Calculated properties

SiCl$_{4}$ adsorbed at a fluorinated α-Al$_{2}$O$_{3}$(1$\bar{1}$02) surface carrying 8.2 singly coordinated and 8.2 bridging F atoms per nm², coverage 0.82 per nm², intact by r2SCAN+rVV10 (remark: the surface is metastable, as it has a lower form; at best metastable, as a reacted form is lower in r2SCAN+rVV10) -> length of the shortest adsorbate-to-surface Cl-Al bond 2.35 Å, largest change in Si-Cl bond length on adsorption 0.150 Å